Calculated properties

Si–Si bond cleavage by aqueous NH2O⁻ at the (100)-like Si(OH)2-Si edge site of the H-terminated Si10 cage cluster, 3 further explicit waters, etchant at 1 mol/L, associative path; r²SCAN-D4/SMD//B3LYP-D4 (remark: this method missed its lab check; in ωB97M-V/SMD it lies below a neighboring minimum, so is no barrier from that side); free energy of the Si–Si cleavage transition state TS2 at 25 °C relative to the reactants at infinite separation: -11.0 kJ mol⁻¹
unpassivated Si(100) reconstructed into asymmetric dimers with p(2×2) periodicity, band of the symmetric C-H stretch of CH3 bonded to N (5 modes per cell) at the reacting site after the step HfCp(NMe2)3 → Hf(C5H5)(NMe2)2* + NMe2*, 1.2 nm² cell; r²SCAN+rVV10 (remark: the product may have lower forms); intensity-weighted mean harmonic frequency: 2952 cm⁻¹; ν_anh (Morse estimate): 2814 cm⁻¹; harmonic wavenumber ν̃ of the deuterated analogue (D instead of H): 2119 cm⁻¹
Re adatom on a free-standing GaS monolayer containing a single top-layer S vacancy, where it lands from above; r²SCAN+rVV10; electrons lost by Re according to Bader charge analysis: -0.04 e; Hirshfeld spin population of Re, N↑ − N↓: 2.85 Bohr magnetons; M_tot: 3 Bohr magnetons; minimum Re–Ga distance: 2.50 Å
InN:Si (P6₃mc) with [Si] = 8.9×10²⁰ cm⁻³ (2.78% of In sites), periodic array of neutral dopants, at the undoped r2SCAN lattice, no spin-orbit coupling; DFT-r2SCAN (remark: the same calculation in HSE06 missed its lab check); Fermi energy measured from the top of the valence band: 1.609 eV; absorption-edge blueshift: 1.700 eV; electron effective mass from the plasma frequency: 0.431 mₑ; intraband plasma frequency: 1.69 eV
trigonal yttrium oxyfluoride, vanadium-on-Y substitution; DD-RSH-CAM (remark: this method missed its lab check on levels); luminescence band width at 300 K for capture of an electron by the defect with charge +1: 0.95 eV
otherwise H-passivated Ge(111) surface, reaction F* + H* → HF(g) (recombinative desorption) at two neighbouring top atoms (Ge-F and Ge-H), 1.25 nm² cell; r²SCAN+rVV10 (remark: not checked against measurements); reaction energy ΔEr to the isolated products: 2.07 eV; energy of reaction to the adsorbed products (desorption not included): 1.67 eV; desorption energy of the gaseous product: 0.40 eV
Al(C2H5)3 adsorbed on Al-terminated Al3Ta(110) precovered with 17.9 Ta per nm², 1.4 nm² cell; RPBE//rev-vdW-DF2 (remark: the same calculation in rev-vdW-DF2 missed its lab check on clean surfaces; an adsorbed state may be short-lived; it may split as it lands); adsorption energy ΔE_ads (exothermic negative): -1.38 eV
amorphous Ga-Zn oxide (Ga:Zn = 1:1), O atom (neighbours Ga at 1.89 Å (which has 4 O), Ga at 1.90 Å (4 O), Ga at 1.99 Å (4 O), Zn at 2.48 Å (4 O); 2.62 Å from the defect) at an O vacancy (charge +2; the missing O was bonded to 1 Ga and 3 Zn; nearest metals Ga at 2.2 Å, Zn at 2.7 Å, Zn at 2.8 Å, Zn at 2.8 Å and Zn at 3.1 Å); DFT-r2SCAN (remark: not checked against measurements; a learned potential made the glass; includes a lasting rearrangement of the glass; without the cell's charged background, about 0.2 eV higher per unit of positive charge; with the core hole its sign may differ); initial-state O 1s core-level shift (CLS) from the mean O binding energy in the defect-free film: 1.33 eV; initial-state ΔBE(O 1s) vs. the same atom without the defect: 1.03 eV
gas-phase reaction SiHBr3 + H2 → SiH2Br2 + HBr; PW6B95-D3(BJ)//ωB97X-D3(BJ); ΔHr(T = 298 K): 76.1 kJ mol⁻¹
adsorbate-free Cu(111), C atom (in CO; bonded to O, and to 3 Cu of the surface; one of 2 alike) of the adsorbed product of the step W(CO)5* → W(CO)4* + CO* (earlier: W(CO)6 dissociates at its bond to CO), coverage 1.14 per nm²; PBEsol ΔSCF on r²SCAN+rVV10 geometries (remark: its lab check passed, but had no case like this; the product may have lower forms); C 1s binding energy (referenced to the Fermi level, calibrated to one measured line): 285.76 eV
bare hexagonal La2O3(0001), ordered monolayer of the alcohol C4H10O (R-OH → RO* + H*, R = butyl, H* on a surface anion), 4.99 molecules per nm², 2 per cell; r²SCAN+rVV10 on rev-vdW-DF2 geometries (remark: this kind of calculation missed its lab check; such changes were mostly too negative; includes a rearrangement of the surface); coating-induced vacuum level shift without band bending: -0.79 eV
Ti5Si3 in P63/mcm, dissolved Sb, rich limits set by the pure elements or spontaneous vacancies, ignoring other compounds; optB86b-vdW on r²SCAN geometries (remark: not checked against measurements); activation energy for interstitial diffusion at equilibrium under Ti-rich conditions, referenced to the most stable site: 4.49 eV; activation energy for interstitial diffusion at equilibrium under Si-rich conditions, referenced to the most stable site: 2.95 eV
amorphous In-Zn oxide (In:Zn = 1:3), O atom (bonded to 2 In and 2 Zn; 3.14 Å from the defect) at an O vacancy holding one H (charge +1; as H on metal; the missing O was bonded to 2 In and 2 Zn; nearest metals Zn at 1.9 Å, Zn at 2.2 Å, In at 2.4 Å, In at 2.4 Å and Zn at 3.1 Å); HSE06 on r²SCAN geometries (remark: such values missed their lab check; a learned potential made the glass); NQCC C_Q for ¹⁷O: 4.04 MHz
titanium disilicide (TiSi2) in Fddd, interstitial P atom, most stable site, P taken from PH3 with release of H2; PBEsol on rescaled r²SCAN geometries (remark: not checked against measurements; the lowest interstitial has a host atom off its site, which may take a high barrier to reach; in the undisturbed crystal it would dissolve less, bind to vacancies more strongly and perhaps move faster); heat of solution without zero-point correction: 1.97 eV; heat of solution with the ZPE correction calculated in r2SCAN: 1.79 eV
Zr atom inserted into amorphous NbN, relaxed from the largest voids, mean over sites; DFT-r2SCAN (remark: this method missed its lab check; a learned potential made the glass; other atoms move most in some hops; single hops understate the barrier to diffusion); activation energy of the lowest-barrier elementary jump: 1.97 eV
hafnon (hafnium orthosilicate), La–vacancy defect pair (La_Hf–v_O), charge +2, spin 1/2, about C1 symmetry, nucleus: O with 1 Si at 1.65 Å and 2 Hf at 2.10 to 2.88 Å, with the most spin; PBEsol on HSE06 geometries (remark: the defect's images may have set the spin's place); ¹⁷O hyperfine coupling (Axx + Ayy + Azz)/3: -29.6 MHz; ¹⁷O anisotropic HFCC A_aniso (A∥ = A_iso + 2A_aniso): -69.2 MHz; nuclear quadrupole coupling constant of ¹⁷O: -6.38 MHz; Voronoi spin population of the atom: 0.435 electrons